Calculated properties

We ran DFT-PBEsol on Rh₈Ni₆SnGe (space group No. 65) and found that its average bond length from Sn to its 12 closest atoms is 2.673 angstrom.
We ran DFT-PBEsol on CdIn₇Sn (space group No. 42) and found that its average bond length from Sn to its 12 closest atoms is 3.292 angstrom.